{"formula": "fluorinated anatase TiO2(101), with 10.3 F per nm²", "case": "reaction Ti(NMe2)3* + F* + HNMe2(g) → Ti(NMe2)4* + HF(g) at a top Ti atom (originally bonded to 4 O and 2 F), 1.16 nm² cell", "xc": "HSE06-D3(BJ)//r²SCAN+rVV10", "remark": "not checked against measurements; a state may be metastable", "energy change on ligand uptake [eV]": 1.90}
{"formula": "OH-terminated amorphous InGaZnO₄ (6.9 OH nm⁻²)", "case": "Si atom (bonded to 2 H and 2 N, and to O of the surface) of intact adsorbed SiH2(NEt2)2, adsorption density 0.43 nm⁻²", "xc": "r²SCAN on r²SCAN+rVV10 geometries", "remark": "one small patch, and a learned potential made the glass; the surface is metastable, as it has a lower form; at best metastable, as a reacted form is lower; a bond of the surface opens", "Bader effective charge of silicon in the ground state [e]": 2.94, "atoms-in-molecules (AIM) charge on Si with the core vacancy present and its charge counted [e]": 2.52, "adsorbate Bader electron gain in the core-hole state (overstates charge transfer)": 0.29}
{"formula": "α-Al₂O₃", "sg": "No. 167", "case": "(La(Al) + Cl(O)) complex, charge 0, spin 1/2, about C1 symmetry, nucleus: Al with 6 O at 1.85 to 2.11 Å, 2.95 Å from the atom with the most spin", "xc": "PBEsol on HSE06 geometries", "remark": "this charge is never the stable one", "quadrupole coupling constant C_Q(²⁷Al) [MHz]": 6.99, "local spin population from Voronoi analysis [electrons]": 0.136}
{"formula": "single Zn adatom on clean TiC(100)", "xc": "r²SCAN+rVV10", "closest Ti separation at the energetically most favourable adsorption site [Å]": 2.80, "height h at the preferred adsorption site, above the top atom of the clean surface [Å]": 2.72, "QTAIM (Bader) charge at the minimum-energy site [e]": 0.02, "magnitude of the adatom's Hirshfeld magnetic moment (spin only) at the lowest-energy site [μB]": 0.00}
{"formula": "O at the Σ9 symmetric tilt GB in fcc Ir with boundary plane (114) and tilt axis [11̄0]", "case": "0.8 solutes per nm² of boundary", "xc": "PBEsol", "remark": "the same calculation in r2SCAN missed its lab check; a lower structure may exist", "E_seg at the most stable site (reference: most stable site in bulk Ir, negative = bound) [eV]": -1.55}
{"formula": "Ag", "sg": "No. 225", "case": "freestanding 1.19-nm-thick (111)-oriented thin film, 5 layers of atoms, upper face decorated with ordered chlorine adatoms at an areal density of 6.9 nm⁻²", "xc": "RPBE on rescaled r²SCAN geometries", "DOS at E_F per conductor atom [states/(eV atom)]": 0.403}
{"formula": "second intermediate in the aqueous cleavage of the Si-O bond of Si(C6H5)(OH)2-OSiH3 (a cluster model of a low-k film or a silane's monolayer) by water", "case": "3 further explicit waters, in pure water, associative path; at this point: adduct", "xc": "B3LYP-D4/C-PCM", "length of the Si–O bond to the leaving group [Å]": 1.855}
{"formula": "SnS-type Janus monolayer PbGeTe₂ having Ge–Te atoms on the top face and Pb–Te atoms on the bottom face", "case": "undisplaced configuration, polar-phase lattice constants", "xc": "LDA", "remark": "not checked against measurements", "E_tot w.r.t. the polar form [meV per 4-atom cell]": 48.99}
{"formula": "bixbyite In₂O₃", "case": "(Va(In) + Mg(In)) complex, 6-fold O-coordinated In site (mean distance 2.18 Å) and 6-fold O-coordinated In site (mean distance 2.19 Å), total magnetic moment 3 μB for q = +1 and 2 μB for q = 0", "xc": "r2SCAN", "remark": "the same atoms are lower as another defect; such barriers missed their lab check, and real ones can be far lower", "non-radiative electron-capture barrier by Marcus theory, starting from charge state +1 [eV]": 0.62}
{"formula": "amorphous HfO2 on amorphous In3GaZn2O8", "case": "O vacancy (charge +2; 0.4 Å into the amorphous HfO2 from the interface; nearest its centre are Zn at 2.0 Å, O at 2.3 Å and In at 2.3 Å) in a stack", "xc": "PBEsol on HSE06 geometries", "remark": "atoms' shifts narrowly missed their lab check; one small model of the interface; includes a wider rearrangement of the stack; atoms move off their sites", "initial-state O 1s XPS shift produced by the defect at a single atomic site 3.5 Å from its center [eV]": -0.11, "initial-state Hf 4f XPS shift produced by the defect at a single atomic site 3.5 Å from its center [eV]": 0.47, "initial-state Hf 4f XPS shift produced by the defect at a single atomic site 3.7 Å from its center [eV]": 0.68, "initial-state O 1s XPS shift produced by the defect at a single atomic site 3.8 Å from its center [eV]": 0.50, "initial-state Zn 2p XPS shift produced by the defect at a single atomic site 3.8 Å from its center [eV]": -0.10}
{"formula": "dimerized Si(100)-(2×1) with one terminal Si-F bond per dimer atom", "case": "etch step CF3(g) → CF3 (on the site's neighbour Si), with none of the surface's bonds parted (the first reaction of CF3• near the Si-Si back bond of (*Si)2(*SiF)SiF), simulation cell of 1.18 nm²", "xc": "r²SCAN+rVV10", "remark": "this method missed its lab check on barriers; another bond may react more easily; semilocal DFT tends to lower or remove radicals' barriers", "activation barrier relative to the adsorbed reactants [eV]": 0.34, "transition state energy E_TS referenced to the free reactants [eV]": 0.04, "E_a,rev [eV]": 0.31, "overall barrier height (largest energy of any state relative to any preceding state) [eV]": 0.34}
{"formula": "P42/nmc-phase HfO₂ with 6.25% La cation substitution, charge-compensated by vacancies on 1.56% of O sites, plus uncompensated vacancies on another 3.12% of O sites", "case": "fully relaxed Hf₃₀La₂O₆₁ supercell, one special quasi-random structure", "xc": "HSE06 on r²SCAN+rVV10 geometries", "remark": "not checked against measurements; the tetragonal cell is distorted, and is tetragonal only on average", "shift of the highest occupied level from its position in the polar Pca2_1 phase, using anion alignment [eV]": -0.42, "conduction-band offset relative to the polar Pca21 phase (anion-aligned) [eV]": 0.19}